## Ta_5 on clean ZrN(100), lowest form found, unreacted with the surface
DFT (PBEsol) results
remark: the same calculation in r2SCAN+rVV10 missed its lab check
cluster binding energy per atom vs. separated adatoms on the surface (positive = bound): 1.88 eV
per-atom energy with the bulk metal as zero: 1.76 eV
per-atom atomisation energy of the adsorbed cluster into gas-phase atoms, leaving the clean slab: 7.17 eV
E_3 + E_2 − E$_{N}$ (adsorbed clusters, N the total number of atoms): 3.01 eV

## Mg 4-atom cluster supported on TiN(111) with a complete O layer occupying the next layer of N sites, lowest form found, unreacted with the surface
DFT (PBEsol) results
remark: the same calculation in r2SCAN+rVV10 missed its lab check; an idealized termination
cluster binding energy per atom vs. separated adatoms on the surface (positive = bound): -0.38 eV
single-atom removal energy, referenced to an isolated adatom on the surface: -0.80 eV
per-atom energy with the bulk metal as zero: -0.53 eV
per-atom atomisation energy of the adsorbed cluster into gas-phase atoms, leaving the clean slab: 2.25 eV
E_2 + E_2 − E$_{N}$ (adsorbed clusters, N the total number of atoms): -0.48 eV

## Sn_2 on clean GaAs(110), lowest form found, unreacted with the surface
DFT (PBEsol) results
remark: the same calculation in r2SCAN+rVV10 missed its lab check
cluster binding energy per atom vs. separated adatoms on the surface (positive = bound): 0.16 eV
single-atom removal energy, referenced to an isolated adatom on the surface: 0.32 eV

## Pt_2 on unpassivated Si(100) p(2×2) (buckled-dimer reconstruction), lowest form found, including any reaction with the surface
rev-vdW-DF2 results
remark: the same calculation in r2SCAN+rVV10 missed its lab check; an atom lies within the surface; it reacts with the surface, and a lower structure may well be missing
cluster binding energy per atom vs. separated adatoms on the surface (positive = bound): 0.68 eV
per-atom energy with the bulk metal as zero: -0.29 eV

## Ni_5 on single-layer MoTe$_{2}$, lowest form found, unreacted with the surface
rev-vdW-DF2 results
remark: the same calculation in r2SCAN+rVV10 missed its lab check; an atom lies within the surface; includes the cost of raising sunken adatoms to the surface; rests on an intact structure that is metastable against reacting with the surface
cluster binding energy per atom vs. separated adatoms on the surface (positive = bound): -0.65 eV
single-atom removal energy, referenced to an isolated adatom on the surface: -2.57 eV

## a 4-atom Fe cluster on Cu(100), lowest form found, unreacted with the surface
r²SCAN+rVV10 results
remark: this method missed its lab check
cluster binding energy per atom vs. separated adatoms on the surface (positive = bound): 0.63 eV
single-atom removal energy, referenced to an isolated adatom on the surface: 1.05 eV
per-atom energy with the bulk metal as zero: 1.08 eV
per-atom atomisation energy of the adsorbed cluster into gas-phase atoms, leaving the clean slab: 3.81 eV
E_2 + E_2 − E$_{N}$ (adsorbed clusters, N the total number of atoms): 1.29 eV

## supported Fe cluster of 6 atoms on α-SiO$_{2}$(101) (cristobalite) with 4.9 single SiOH/nm², lowest form found, unreacted with the surface
rev-vdW-DF2 results
remark: the same calculation in r2SCAN+rVV10 missed its lab check; may include a change of the surface itself; rests on an intact structure that is metastable against reacting with the surface
cluster binding energy per atom vs. separated adatoms on the surface (positive = bound): 2.16 eV
single-atom removal energy, referenced to an isolated adatom on the surface: 2.95 eV
per-atom energy with the bulk metal as zero: 2.21 eV
per-atom atomisation energy of the adsorbed cluster into gas-phase atoms, leaving the clean slab: 2.82 eV
E_4 + E_2 − E$_{N}$ (adsorbed clusters, N the total number of atoms): 3.56 eV
E_3 + E_3 − E$_{N}$ (adsorbed clusters, N the total number of atoms): 4.42 eV

## 3-atom Zn cluster on clean beta-phase Si$_{3}$N$_{4}$(0001), lowest form found, unreacted with the surface
rev-vdW-DF2 results
remark: the same calculation in r2SCAN+rVV10 missed its lab check; the intact adatom is only metastable; the surface is metastable, as it has a lower form
cluster binding energy per atom vs. separated adatoms on the surface (positive = bound): 0.38 eV
single-atom removal energy, referenced to an isolated adatom on the surface: 1.53 eV

## Re_3 on clean TaC(100), lowest form found, unreacted with the surface
r²SCAN+rVV10 results
remark: this method missed its lab check
cluster binding energy per atom vs. separated adatoms on the surface (positive = bound): 1.36 eV
single-atom removal energy, referenced to an isolated adatom on the surface: 2.05 eV
per-atom energy with the bulk metal as zero: 2.28 eV
per-atom atomisation energy of the adsorbed cluster into gas-phase atoms, leaving the clean slab: 5.68 eV